## gamma2-Al8Mn5 (R3m), Re incorporated on the Mn sublattice (next to 6 Al and 6 Mn), sublattice concentration 1/10
GGA-PBEsol results
remark: doubtful
density of states N(E) averaged over approximately EF ± 0.4 eV: 0.650 states/eV per atom
spin polarisation of the electronic states near the Fermi level: 1.04 %
total spin magnetic moment of the cell: 0.117 μB
maximum spin magnetic moment on a single atom: 1.236 μB

## Pt2SnHfSe8 (P-1)
rVV10 results
density of states N(E) averaged over approximately EF ± 0.4 eV: 0.260 states/eV per atom

## Ba2SrCa (Cm), Zr substituting for Ca, 1 in 9
HSE results
remark: doubtful: a missing or small moment may come from starting with too little spin, or none
density of states N(E) averaged over approximately EF ± 0.4 eV: 1.249 states/eV per atom

## Sr4Cr3O10 (I4/mmm), N substituting for O (site 2 of 4), 10% N
GGA-PBEsol results
remark: not the ground state
density of states N(E) averaged over approximately EF ± 0.4 eV: 0.403 states/eV per atom
spin polarisation of the electronic states near the Fermi level: 64.50 %
total spin magnetic moment of the cell: 4.723 μB
maximum spin magnetic moment on a single atom: 1.657 μB

## CrMoSc2 (P4mm)
HISS results
density of states N(E) averaged over approximately EF ± 0.4 eV: 0.539 states/eV per atom

## Cs2VBr6 (Fm-3m)
r2SCAN+rVV10 results
remark: doubtful: the run may have ended in a false, metastable or unconverged electronic or spin state
density of states N(E) averaged over approximately EF ± 0.4 eV: 0.468 states/eV per atom
spin polarisation of the electronic states near the Fermi level: 97.27 %
maximum spin magnetic moment on a single atom: 1.197 μB

## GaY6Te5 (C2/m), neutral Te monovacancy (site 2 of 3), 36 atoms/cell
GGA-PBEsol results
density of states N(E) averaged over approximately EF ± 0.4 eV: 0.463 states/eV per atom

## NbWIr3Co3 (Amm2), Rh substituting for Ir (site 1 of 2), 1 in 12
HSEsol results
density of states N(E) averaged over approximately EF ± 0.4 eV: 0.288 states/eV per atom
spin polarisation of the electronic states near the Fermi level: 4.85 %
total spin magnetic moment of the cell: 12.93 μB
maximum spin magnetic moment on a single atom: 1.784 μB

## NbW4S10 (Cm), neutral S vacancy (site 6 of 10), 30-atom cell
GFN1-xTB (tight binding) results
density of states N(E) averaged over approximately EF ± 0.4 eV: 0.309 states/eV per atom

## Ni2ZrSi2 (I4/mmm), Cr incorporated on the Zr sublattice, sublattice concentration 1/5
HSE results
density of states N(E) averaged over approximately EF ± 0.4 eV: 0.374 states/eV per atom
spin polarisation of the electronic states near the Fermi level: 3.71 %
total spin magnetic moment of the cell: 2.754 μB
maximum spin magnetic moment on a single atom: 3.907 μB

## Al5NiSc3 (P31m), neutral Al monovacancy (9-fold site), 27 atoms/cell
HISS results
density of states N(E) averaged over approximately EF ± 0.4 eV: 0.310 states/eV per atom

## RhNb (P4/mmm), Hf incorporated on the Nb sublattice, sublattice concentration 1/16
HSE results
density of states N(E) averaged over approximately EF ± 0.4 eV: 0.682 states/eV per atom